Simulation summary

According to harmonic transition-state theory on optB88-vdW//rev-vdW-DF2, the reaction Ru(CH2CHCHCH2)* + O* → Ru(CH2CHCHCH)* + OH* on Ru(0001) (remark: the same calculation in rev-vdW-DF2 missed its lab check on barriers) has a log10 of the forward reaction rate per site in s⁻¹ at unit coverages and 200 °C of -1.9, a log10 of the forward reaction rate per site in s⁻¹ at unit coverages and 300 °C of 0.8, a log10 of the forward reaction rate per site in s⁻¹ at unit coverages and 400 °C of 2.7 and a log10 of the reverse rate coefficient in s⁻¹ per surface site at 300 °C, for unit coverages of the reacting species of 4.3.